| Crystal | Symmetry | System | observed | Functional | Result |
|---|---|---|---|---|---|
| Pd5Mn3 | P2/m, No. 10 | - | - | BEEF-vdW | calculated band gap 0.00 eV |
| Zn2LaSi2N | P4/mmm, No. 123 | - | - | MACE-MPA-0 (machine-learned potential) | shear modulus (Hill average) 38.53 GPa; Young's modulus (Hill average) 103.6 GPa; elastic constant C11 141.4 GPa; elastic constant C12 105.5 GPa; elastic constant C13 85.21 GPa; elastic constant C33 161.3 GPa |
| InAuCoSb | P2/m, No. 10 | - | - | PBEsol | energy of formation -0.04 eV/atom |
| In4Rh2YLa | C2/m, No. 12 | - | - | r2SCAN | lattice constant a 10.11 Å; lattice constant b 4.467 Å; lattice constant c 15.92 Å; density 8.248 g/cm³; mean distance to the nearest neighbour 2.758 Å; β of the conventional cell 90.00 ° |
| Fe5GaZn2 | P4/mmm | - | - | PBEsol | net moment 1.38 μB/atom |
| Ag2Nb | P6/mmm, No. 191 | - | - | BLYP | bulk modulus 116 GPa |
| ordered Hf0.4Zr0.4Ti0.2S2 | R3m, No. 160 | - | - | PBEsol | density of states within about 0.4 eV of the Fermi level 0.325 states/eV per atom |
| AlAu6 | R-3, No. 148 | - | - | r2SCAN+D3(BJ) | energy of formation -0.08 eV/atom |
| ordered In0.4Ga0.6P0.8Sb0.2 | Cm, No. 8 | +1.2% [010] uniaxial strain | - | GAM | calculated smallest direct gap 1.005 eV |
| ordered AlAs0.8Sb0.2 | I-4, No. 82 | +1.5% [001] uniaxial strain | - | vdW-DF2 | mean electron mass 0.07 m_e |
| SiC | P3m1, No. 156 | -2% [1-100] uniaxial strain | SiC (6H, P63mc): hole mass 1 m_e (p-type, Hall measurements) | PBEsol+D3(BJ) | hole mass (harmonic mean over directions) 0.634 m_e |
| monoclinic TaInO4 | - | -2% [100] uniaxial strain | - | PBEsol | mean electron mass 1.03 m_e |